DFT results

We ran AM05 on Mg$_2$CdZnO$_4$ [I$\bar{4}$2m, tetragonal] and found that its harmonic mean of the directional hole effective masses is 0.685 m_0, its modulus of rigidity (Hill average) is 36.00 GPa, its VRH-averaged elastic modulus E is 98.21 GPa, its stiffness matrix element C11 is 148.4 GPa and its stiffness matrix element C12 is 111.0 GPa.